Calculated properties

harmonic transition-state theory on r²SCAN+rVV10//rev-vdW-DF2 gives the reaction MoO2Cl2* + Si* → MoO2Cl* + SiCl* on Mo(321) (remark: the same calculation in rev-vdW-DF2 missed its lab check on barriers) a base-10 logarithm of the per-site forward rate constant in s⁻¹ at 200 °C and unit coverages of 0.8, a base-10 logarithm of the per-site forward rate constant in s⁻¹ at 300 °C and unit coverages of 3.0, a base-10 logarithm of the per-site forward rate constant in s⁻¹ at 400 °C and unit coverages of 4.5 and a log10 of the reverse reaction rate per site in s⁻¹ at unit coverages and 300 °C of 9.7.
harmonic transition-state theory on RPBE//rev-vdW-DF2 predicts that the reaction RuCp(CO)* → Ru(Cp)* + CO* on Ru(10-11) has a log10 k_f(200 °C) in s⁻¹ of 10.0, a log10 k_f(300 °C) in s⁻¹ of 10.6, a log10 k_f(400 °C) in s⁻¹ of 11.0 and a log10 of the reverse reaction rate per site in s⁻¹ at unit coverages and 300 °C of 7.9.